First-principles data

Compound	Case	Method	Remark	κL reduction at room temperature [%]	Additional thermal resistivity at room temperature [m K/kW]
corundum-type Ga₂O₃	Cl-on-O substitution (Cl_O), defect charge +1, conc. 1E20 cm-3, w/o free-carrier scattering, directional avg.	PBEsol (partly with r2SCAN force constants) + T-matrix and Boltzmann transport	the same calculation in r2SCAN missed its lab check on dopants that give free carriers; the defect's scattering is probably a little low	9.0	6.5